| compound | symmetry | system | theory | formation enthalpy [eV atom⁻¹] |
|---|---|---|---|---|
| tetragonal ZrTiS4 | P4/nbm, no. 125 | relaxed from Pban | PET-OMat-S (machine-learned potential) | -1.2 |